According to r2SCAN+SOC, Ca3OSe2 (space group C2/c, No. 15) has a r²SCAN energy gap with spin-orbit interaction of 3.36 eV.

At the r2SCAN+SOC level, HNa3Po (space group Pm-3m, No. 221) shows a r²SCAN energy gap with spin-orbit interaction of 2.22 eV.

According to r2SCAN+SOC, F6I2Sb (space group P-1, No. 2) has a r²SCAN energy gap with spin-orbit interaction of 0.64 eV.

According to r2SCAN+SOC, BO3Sb (space group C2/c, No. 15) has a r²SCAN energy gap with spin-orbit interaction of 3.92 eV.

According to r2SCAN+SOC, MgAl2SnO6 (space group R3) has a r²SCAN energy gap with spin-orbit interaction of 4.13 eV.

At the r2SCAN+SOC level, C16H15N3O5 (space group P-1, No. 2) shows a r²SCAN energy gap with spin-orbit interaction of 1.70 eV.

According to r2SCAN+SOC, the rubidium cobalt zinc hydride RbCoZnH6 (space group P312, No. 149) has a r²SCAN energy gap with spin-orbit interaction of 2.11 eV.

According to r2SCAN+SOC, C12H16O2 (space group P2_1/c, No. 14) has a r²SCAN energy gap with spin-orbit interaction of 3.76 eV.